Simulation summary

| Formula | System | Method | Remark | Lower limit of log10 of the uptake-rate ratio Cu(111)/TiO2 at 150 °C | Upper limit of log10 of the uptake rate on Cu(111) over that on TiO2 at 150 °C |
|---|---|---|---|---|---|
| clean Cu(111) surface versus an a-TiO2 surface with 4.1 OH groups per nm² | initial uptake of HfCl4 after the inhibitor ethanol (100 Pa; a full layer wherever it stays), precursor partial pressure 10 Pa | transition-state theory on optB88-vdW//r2SCAN+rVV10 (no better than guessing on published processes) | r2SCAN+rVV10 missed its lab check on sticking probabilities; first steps on ideal surfaces, not a film's selectivity; one patch of a glass that a learned potential made; the limits are for a further step that takes 1 s or no time; this approach missed its lab check on selectivity; uptake on TiO2 may be too low | -8.1 | 0.0 |